First-principles data

Crystal; Symmetry; Case; Method; Remark; Principal ²⁷Al hyperfine value (smallest in size) [MHz]; Principal ²⁷Al hyperfine value (middle in size) [MHz]; Principal ²⁷Al hyperfine value (largest in size) [MHz]
wurtzite AlN; P63mc; Pd on Al's site, charge -2, spin 1/2, about Cs symmetry, nucleus: Al with 4 N at 1.82 to 1.91 Å, 3.11 Å from the atom with the most spin, mean of 2 alike; HSE06; the isotropic part lacks core polarization; 0.90; 2.13; 3.16
alpha-Al2O3; R-3c; Cl on O's site next to N on O's site, charge +1, spin 1/2, about C1 symmetry, nucleus: Al with 5 O at 1.87 to 1.99 Å and 1 N at 1.93 Å, 1.93 Å from the atom with the most spin; HSE06; the isotropic part lacks core polarization; -16.3; -20.0; -20.3